Simulation summary

Within r2SCAN+rVV10, 121Sb Mössbauer spectroscopy of Au1 Ge1 Sb1 in C2 is found to have a Sb isomer shift δ (vs. InSb) of -0.47 mm/s, an electric quadrupole interaction parameter eQV_zz for antimony of -4.64 mm/s, a zz component of the Sb electric-field-gradient tensor in its principal axis system of 10.6 ×10²¹ V/m² and a η of the EFG at Sb of 0.31.

Within r²SCAN, 121Sb Mössbauer spectroscopy of permingeatite (Cu3SbSe4) is found to have a Sb isomer shift δ (vs. InSb) of -2.56 mm/s, an electric quadrupole interaction parameter eQV_zz for antimony of -0.19 mm/s, a zz component of the Sb electric-field-gradient tensor in its principal axis system of 0.44 ×10²¹ V/m² and a η of the EFG at Sb of 0.00.

121Sb Mössbauer spectroscopy of Cu1 Sb1 Sc2 in Amm2 was studied in r²SCAN, where its Sb isomer shift δ (vs. InSb) equals 1.96 mm/s, its electric quadrupole interaction parameter eQV_zz for antimony equals 2.78 mm/s, its zz component of the Sb electric-field-gradient tensor in its principal axis system equals -6.33 ×10²¹ V/m² and its η of the EFG at Sb equals 0.54.

121Sb Mössbauer spectroscopy of Au3 In2 Sb1 in Cmcm was studied in r²SCAN, where its Sb isomer shift δ (vs. InSb) equals -2.07 mm/s, its electric quadrupole interaction parameter eQV_zz for antimony equals 3.48 mm/s, its zz component of the Sb electric-field-gradient tensor in its principal axis system equals -7.94 ×10²¹ V/m² and its η of the EFG at Sb equals 0.20.

121Sb Mössbauer spectroscopy of Ge2 S3 Sb1 Sc6 in C2/m was studied in r²SCAN, where its Sb isomer shift δ (vs. InSb) equals 1.34 mm/s, its electric quadrupole interaction parameter eQV_zz for antimony equals -0.86 mm/s, its zz component of the Sb electric-field-gradient tensor in its principal axis system equals 1.96 ×10²¹ V/m² and its η of the EFG at Sb equals 0.69.

Within r²SCAN, 121Sb Mössbauer spectroscopy of Bi1 Ca2 O6 Sb1 in P2_1/m is found to have a Sb isomer shift δ (vs. InSb) of 7.01 mm/s, an electric quadrupole interaction parameter eQV_zz for antimony of -8.58 mm/s, a zz component of the Sb electric-field-gradient tensor in its principal axis system of 19.6 ×10²¹ V/m² and a η of the EFG at Sb of 0.03.

Within r2SCAN+rVV10, 121Sb Mössbauer spectroscopy of Ca6 Ru1 Sb2 in P-62m is found to have a Sb isomer shift δ (vs. InSb) of 1.48 mm/s, an electric quadrupole interaction parameter eQV_zz for antimony of 1.23 mm/s, a zz component of the Sb electric-field-gradient tensor in its principal axis system of -2.80 ×10²¹ V/m² and a η of the EFG at Sb of 0.00.

121Sb Mössbauer spectroscopy of Ba1 Bi1 Sb1 in P2_1/m was studied in r2SCAN+rVV10, where its Sb isomer shift δ (vs. InSb) equals -1.07 mm/s, its electric quadrupole interaction parameter eQV_zz for antimony equals 19.41 mm/s, its zz component of the Sb electric-field-gradient tensor in its principal axis system equals -44.3 ×10²¹ V/m² and its η of the EFG at Sb equals 0.21.

121Sb Mössbauer spectroscopy of O6 Pu1 Rb1 Sb1 in Imma was studied in r²SCAN, where its Sb isomer shift δ (vs. InSb) equals 8.34 mm/s, its electric quadrupole interaction parameter eQV_zz for antimony equals 2.28 mm/s, its zz component of the Sb electric-field-gradient tensor in its principal axis system equals -5.19 ×10²¹ V/m² and its η of the EFG at Sb equals 0.19.

121Sb Mössbauer spectroscopy of As2 Cu9 S12 Sb1 in I-42m was studied in r²SCAN, where its Sb isomer shift δ (vs. InSb) equals -0.71 mm/s, its electric quadrupole interaction parameter eQV_zz for antimony equals 0.07 mm/s, its zz component of the Sb electric-field-gradient tensor in its principal axis system equals -0.163 ×10²¹ V/m² and its η of the EFG at Sb equals 0.00.

Within r2SCAN+rVV10, 121Sb Mössbauer spectroscopy of Ag3 Sb1 Te4 in Pmn2_1 is found to have a Sb isomer shift δ (vs. InSb) of -0.75 mm/s, an electric quadrupole interaction parameter eQV_zz for antimony of -0.48 mm/s, a zz component of the Sb electric-field-gradient tensor in its principal axis system of 1.10 ×10²¹ V/m² and a η of the EFG at Sb of 0.59.

The 121Sb Mössbauer spectrum of Ca2HoSbO6 in R3 was studied in r²SCAN, where its Sb isomer shift δ (vs. InSb) equals 8.31 mm/s, its electric quadrupole interaction parameter eQV_zz for antimony equals -0.32 mm/s, its zz component of the Sb electric-field-gradient tensor in its principal axis system equals 0.74 ×10²¹ V/m² and its η of the EFG at Sb equals 0.00.

Within r2SCAN+rVV10, 121Sb Mössbauer spectroscopy of Cl6 Cs2 Cu1 Sb1 in Fm-3m is found to have a Sb isomer shift δ (vs. InSb) of -9.96 mm/s and an electric quadrupole interaction parameter eQV_zz for antimony of 0.00 mm/s.

121Sb Mössbauer spectroscopy of Br6 Np1 Sb1 in C2 was studied in r2SCAN+rVV10, where its Sb isomer shift δ (vs. InSb) equals -9.72 mm/s, its electric quadrupole interaction parameter eQV_zz for antimony equals 0.36 mm/s, its zz component of the Sb electric-field-gradient tensor in its principal axis system equals -0.83 ×10²¹ V/m² and its η of the EFG at Sb equals 0.39.

121Sb Mössbauer spectroscopy of Br2 F4 Na1 Sb1 in P4_2/m was studied in r²SCAN, where its Sb isomer shift δ (vs. InSb) equals 7.07 mm/s, its electric quadrupole interaction parameter eQV_zz for antimony equals 4.23 mm/s, its zz component of the Sb electric-field-gradient tensor in its principal axis system equals -9.65 ×10²¹ V/m² and its η of the EFG at Sb equals 0.03.

Within r²SCAN, 121Sb Mössbauer spectroscopy of F3 K2 O4 S1 Sb1 in P2_12_12_1 is found to have a Sb isomer shift δ (vs. InSb) of -6.00 mm/s, an electric quadrupole interaction parameter eQV_zz for antimony of 14.24 mm/s, a zz component of the Sb electric-field-gradient tensor in its principal axis system of -32.5 ×10²¹ V/m² and a η of the EFG at Sb of 0.10.

121Sb Mössbauer spectroscopy of As2 I3 Sb1 Sr6 in C2/m was studied in r2SCAN+rVV10, where its Sb isomer shift δ (vs. InSb) equals 1.55 mm/s, its electric quadrupole interaction parameter eQV_zz for antimony equals -2.25 mm/s, its zz component of the Sb electric-field-gradient tensor in its principal axis system equals 5.14 ×10²¹ V/m² and its η of the EFG at Sb equals 0.01.

121Sb Mössbauer spectroscopy of Ni2 Sb3 in R-3c was studied in r²SCAN, where its Sb isomer shift δ (vs. InSb) equals -0.71 mm/s, its electric quadrupole interaction parameter eQV_zz for antimony equals -7.46 mm/s, its zz component of the Sb electric-field-gradient tensor in its principal axis system equals 17.0 ×10²¹ V/m² and its η of the EFG at Sb equals 0.40.

121Sb Mössbauer spectroscopy of Ba1 Pd5 Sb2 in Immm was studied in r²SCAN, where its Sb isomer shift δ (vs. InSb) equals 1.47 mm/s, its electric quadrupole interaction parameter eQV_zz for antimony equals 8.19 mm/s, its zz component of the Sb electric-field-gradient tensor in its principal axis system equals -18.7 ×10²¹ V/m² and its η of the EFG at Sb equals 0.84.

121Sb Mössbauer spectroscopy of La1 N1 Ru2 Sb1 in Cmcm was studied in r²SCAN, where its Sb isomer shift δ (vs. InSb) equals 2.72 mm/s, its electric quadrupole interaction parameter eQV_zz for antimony equals -1.90 mm/s, its zz component of the Sb electric-field-gradient tensor in its principal axis system equals 4.34 ×10²¹ V/m² and its η of the EFG at Sb equals 0.39.

121Sb Mössbauer spectroscopy of Mo1 Sb2 Sc6 in P-62m was studied in r²SCAN, where its Sb isomer shift δ (vs. InSb) equals 1.76 mm/s, its electric quadrupole interaction parameter eQV_zz for antimony equals -0.02 mm/s, its zz component of the Sb electric-field-gradient tensor in its principal axis system equals 0.04 ×10²¹ V/m² and its η of the EFG at Sb equals 0.00.

121Sb Mössbauer spectroscopy of Au2 Pd1 Sb2 Sn2 in C2/m was studied in r²SCAN, where its Sb isomer shift δ (vs. InSb) equals -1.27 mm/s, its electric quadrupole interaction parameter eQV_zz for antimony equals -3.78 mm/s, its zz component of the Sb electric-field-gradient tensor in its principal axis system equals 8.63 ×10²¹ V/m² and its η of the EFG at Sb equals 0.14.

Within r²SCAN, the 121Sb Mössbauer spectrum of Ca2Pt6Sb in C2/m is found to have a Sb isomer shift δ (vs. InSb) of 2.99 mm/s, an electric quadrupole interaction parameter eQV_zz for antimony of 4.39 mm/s, a zz component of the Sb electric-field-gradient tensor in its principal axis system of -10.0 ×10²¹ V/m² and a η of the EFG at Sb of 0.29.

Within r²SCAN, 121Sb Mössbauer spectroscopy of As1 Pd2 Sb1 Sr1 in I4/mmm is found to have a Sb isomer shift δ (vs. InSb) of 1.37 mm/s, an electric quadrupole interaction parameter eQV_zz for antimony of -4.94 mm/s, a zz component of the Sb electric-field-gradient tensor in its principal axis system of 11.3 ×10²¹ V/m² and a η of the EFG at Sb of 0.00.